Task: estimate the phonons alone in PBEsol, with the spins held in order, at 300 K result for TiMnFe<sub>4</sub> [P3m1] (remark: relaxed again to a volume 11% smaller than its try's).
Answer: electron-phonon resistivity ρ<sub>e</sub>-ph at T = 300 K 20.54 μΩ·cm and phonon-limited electron mean free path at 300 K 6.0 nm

Q: What does phonons alone in r2SCAN, at 300 K give for La<sub>2</sub>Pd<sub>3</sub>Si [R-3m] (spin-orbit: if heavy)?
A: The electron-phonon resistivity ρ<sub>e</sub>-ph at T = 300 K is 53.69 μΩ·cm and the r2SCAN electron mean free path at 300 K, including any spin-orbit correction is 3.0 nm.

Q: What does phonons alone in r2SCAN, at 300 K give for YZr4N4 [C2/m] (spin-orbit: if heavy)?
A: The electron-phonon resistivity ρ<sub>e</sub>-ph at T = 300 K is 46.95 μΩ·cm and the r2SCAN electron mean free path at 300 K, including any spin-orbit correction is 3.5 nm.